Simulation summary

(0001)-oriented Al6Ti7 surface (space group #166)
functional: DFT-r2SCAN
specific surface energy: 1.78 J m-2

stannite HgCu2GeTe4 (space group #121), temperature: 300, grain: 20, mass of: Hg, mass: 9.0
functional: Boltzmann equation in r2SCAN+rVV10, with Hg's mass set to 9
mean fractional linewidth ⟨Γ/ω⟩ at T = 300 K from the phonon BTE (r2SCAN, one element assigned a different mass): 1.65 %
wave-like tunneling fraction of the lattice thermal conductivity at 300 K from the Boltzmann transport equation in r2SCAN with the mass of one element altered: 1.49 %
four-phonon contribution to the total scattering rate of heat-carrying phonons at 300 K with one element's mass modified (BTE, r2SCAN): 21.5 %
phonon MFP at 50% κL accumulation at 300 K from the r2SCAN BTE with the atomic mass of one element modified: 74.4 nm